rhombohedral ordered SrSi0.5Ge0.5H6 (R-3m), (0001) biaxial strain, ε∥ = +2.4%, ε⊥ = 0 by r²SCAN => electron band mass 0.33 m0
triclinic ZnNa2Br2I2 (P1) by GGA-PBEsol => electron band mass 0.34 m0
orthorhombic ordered Zn0.125Cd0.875Se0.125Te0.875 (Pmm2) by GGA-PBEsol => electron band mass 0.05 m0
orthorhombic ordered Ba0.25Sr0.5Ca0.25S (Cmmm) by r²SCAN (remark: doubtful) => electron band mass 0.44 m0